DFT results

* NaPb3 (space group P4/mmm), -0.75% biaxial strain in the (110) plane: r2SCAN meta-GGA mean in-plane stress (negative in compression) -0.179 GPa
* ordered Zr0.125Ti0.875N (space group P2/m, monoclinic): PET-OMAD-S (machine-learned potential) V/N 9.6 Å³/atom
* ordered Ga0.5In0.5CuO2 (space group C2/m, monoclinic): DFT (PBEsol) electron effective mass 0.46 m_0
* cubic VC, +1% biaxial strain in the (001) plane: DFT (PBEsol) lowest ω_opt(Γ) (< 0 if imaginary) 540.2 cm⁻¹